With r²SCAN+rVV10, we obtain for the reaction AlMe2(OiPr) → AlMe(OiPr)* + Me* (dissociative adsorption) on clean Rh(111) (0.99 nm² simulation cell) (remark: this method missed its lab check on barriers; a higher saddle may lie on the way; no saddle was found; r2SCAN+rVV10's magnetism here may be an artefact) an Ea from the start of the path of 0.00 eV.
With r²SCAN+rVV10//rev-vdW-DF2, we obtain for the reaction Al(C2H5)F* → Al(C2H5)* + F* on Al-terminated NiAl(100) (remark: the same calculation in rev-vdW-DF2 missed its lab check) an Ea from the adsorbed reactant of 0.49 eV.
With rev-vdW-DF2 on r²SCAN+rVV10 geometries, we obtain for one NO molecule in amorphous SiO2 of low density (at one cell's bottleneck, centred 3.23 Å from the nearest atom of the undisturbed glass, closest contact N to O 3.22 Å) (remark: not checked against measurements; the glass is a bond-switching model; the search can miss sites where the gas takes an electron or reacts; the top is approximate, as no saddle converged) an energy barrier for permeation from the gas phase to the highest saddle point on the most favourable path through the glass of -0.18 eV and a diffusion barrier (highest point on the lowest-barrier path through the glass, relative to the lowest-energy site) of 0.08 eV.
Calculations on the reaction CuCl* → Cu* + Cl* on Al-terminated θ-CuAl2(001) precovered with 19.2 H per nm² (periodic surface cell of 1.46 square nanometres) with harmonic transition-state theory on optB88-vdW//rev-vdW-DF2 (remark: the same calculation in rev-vdW-DF2 missed its lab check on clean surfaces' barriers; the surface itself rearranges; the barrier may be too high, as the path starts above the reactants' lowest state; the saddle has no imaginary mode on a rigid slab; the layer rearranges into a higher form than its reference, and a lower one may exist; the saddle is mainly another motion than the bond's breaking) yield a log10 of the reverse rate constant in s⁻¹ at 300 °C, per site at unit coverages of 7.1.
Calculations on the etch step *Ta + *OH + HBr(g) → *Ta-Br + H2O(g) (HBr turning OH into H2O) on amorphous Ta2O5 with 4.7 OH per nm² (at a site with one Ta that starts bonded to O at 1.86, O at 1.90, O at 1.93, O at 1.97, O at 2.16 and O at 2.17 Å, 1.27 nm² cell) with r²SCAN+rVV10 (remark: one patch of a glass that a learned potential made; the saddle covers only a later part of the step; the surface is metastable, as it has a lower form) yield a Ta-Br distance at the transition state (a bond that the reaction forms) of 3.35 Å, a O-H distance at the transition state (a bond that the reaction forms) of 0.99 Å, a bromine–hydrogen separation in the transition state for the bond that breaks of 2.15 angstrom and an oxygen–tantalum separation in the transition state for the bond that breaks of 2.26 angstrom.
With rev-vdW-DF2//r²SCAN+rVV10, we obtain for the ligand transfer F* + TaCl5 → Cl* + TaFCl4, which hands Cl to a top Zn atom (originally bonded to 4 F and 1 O) on fluorine-passivated wurtzite ZnO(10-10) with 11.9 fluorine atoms per nm² (in-plane supercell area: 1.34 nm2) (remark: not checked against measurements; the surface is metastable, as it has a lower form) an energy of the most strongly bound state found relative to the separated reactants of -2.14 eV and a reaction energy from the most strongly bound state found to the separated products of 1.34 eV.
Calculations on S migration toward the interior of TiSi at its Si/Ti-terminated (210) facet (axes b < c < a, 1.0 S atoms/nm², from its most stable site up to 2.15 Å deep to that 2.15 to 4.3 Å deep) with rev-vdW-DF2 (remark: not checked against measurements; metastable, as a structure with a displaced host atom lies over 1 eV lower; the saddle leads to a state with a displaced host atom; not the effective barrier, as the route passes a lower minimum that would trap the atom) yield a saddle-point energy relative to the initial site, ZPE not included of 1.12 eV.
Calculations on the gas-phase silylation reaction MoOF4 + SiHCl3 → MoO(SiCl3)F3 + HF with PBE0-D3(BJ)//ωB97X-D3(BJ) (remark: not checked against measurements) yield a ΔH_rxn at 298 K of 88.1 kJ/mol.